Simulation summary

Task: estimate the r2SCAN result for trigonal Tl3Y(PO4)2 in #164.
Answer: hole mass (in the ab plane) 4.0 m_e and hole mass (along c) 9.5 m_e

Task: estimate the r2SCAN result for orthorhombic KZnAlF6 in #62.
Answer: hole mass (along a) 1.8 m_e

Q: What does r2SCAN+rVV10 give for tetragonal C24H24BN in #121?
A: The hole mass (in the ab plane) is 17 m_e and the hole mass (along c) is 11 m_e.

Q: What does r2SCAN give for monoclinic TbHoO2(OH)2 in #6?
A: The hole mass (along a) is 0.97 m_e, the hole mass (along b) is 1.4 m_e and the hole mass (normal to the ab plane) is 12 m_e.

Task: estimate the r2SCAN result for Na2ReF7 in C2/c.
Answer: hole mass (along b) 14 m_e

Task: estimate the r2SCAN+U result for triclinic Ba2Mn2TiSi2O9(PO4) in #2.
Answer: hole mass (at 2° from a) 5.2 m_e and hole mass (at 2° from b) 6.8 m_e

Q: What does r2SCAN+rVV10 give for triclinic C3H4KN9O3 in #2?
A: The hole mass (at 8° from [110]) is 15 m_e and the hole mass (at 6° from [1−10]) is 45 m_e.

Task: estimate the r2SCAN+rVV10 result for orthorhombic RbLaCdSe3 in #63.
Answer: hole mass (along a) 1.4 m_e, hole mass (along b) 1.5 m_e and hole mass (along c) 7.2 m_e

Q: What does r2SCAN+U+rVV10 give for triclinic Tl2LaMnBr8 in #2?
A: The hole mass (at 14° from [011]) is 1.1 m_e, the hole mass (at 8° from [01−1]) is 1.2 m_e and the hole mass (at 8° from a) is 6.3 m_e.

Task: estimate the r2SCAN+U result for monoclinic Li4FeSi2O7 in #9.
Answer: hole mass (along b) 38 m_e

Task: estimate the r2SCAN result for monoclinic CsLiBaP2O7 in #14.
Answer: hole mass (along b) 3.7 m_e and hole mass (at 4° from c) 42 m_e

Q: What does r2SCAN+rVV10 give for rhombohedral YBiTe3 in #160?
A: The hole mass (in the ab plane) is 0.65 m_e and the hole mass (along c) is 0.55 m_e.

Task: estimate the r2SCAN+U result for 8H-BaMnO3 in #194.
Answer: hole mass (in the ab plane) 3.5 m_e and hole mass (along c) 3.1 m_e

Task: estimate the r2SCAN result for trigonal AgInMo2O8 in #164.
Answer: hole mass (along c) 15 m_e

Task: estimate the r2SCAN+rVV10 result for orthorhombic CsTl2F3 in #26.
Answer: hole mass (along c) 0.61 m_e, hole mass (along a) 2.1 m_e and hole mass (along b) 6.8 m_e

Q: What does r2SCAN+rVV10 give for triclinic TaTe4I in #2?
A: The hole mass (at 7° from [011]) is 0.37 m_e, the hole mass (at 20° from the normal to the bc plane) is 1.2 m_e and the hole mass (at 10° from [1−11]) is 1.5 m_e.

Q: What does r2SCAN+rVV10 give for orthorhombic Ba3AlP3 in #64?
A: The hole mass (along b) is 0.63 m_e, the hole mass (along c) is 0.88 m_e and the hole mass (along a) is 4.2 m_e.

Task: estimate the r2SCAN result for triclinic TaAsO4 in #2.
Answer: hole mass (at 11° from [101]) 1.4 m_e, hole mass (at 17° from [10−1]) 2.7 m_e and hole mass (at 14° from the normal to the ac plane) 7.8 m_e

Q: What does r2SCAN give for monoclinic KCuScF6 in #5?
A: The hole mass (at 15° from [10−1]) is 47 m_e.

Q: What does r2SCAN give for monoclinic Na2ZnPtO4 in #10?
A: The hole mass (along b) is 0.75 m_e and the hole mass (along a) is 1.5 m_e.

Q: What does r2SCAN+rVV10 give for triclinic C9H7CrO3 in #2?
A: The hole mass (at 24° from [101]) is 40 m_e and the hole mass (at 8° from [11−1]) is 50 m_e.

Q: What does r2SCAN give for rhombohedral KScSeS in #160?
A: The hole mass (in the ab plane) is 0.48 m_e and the hole mass (along c) is 4.6 m_e.

Task: estimate the r2SCAN+U result for KNiInF6 in P-31c.
Answer: hole mass (in the ab plane) 41 m_e

Q: What does r2SCAN give for KBa3BiO6 in R-3c?
A: The hole mass (in the ab plane) is 4.6 m_e and the hole mass (along c) is 4.9 m_e.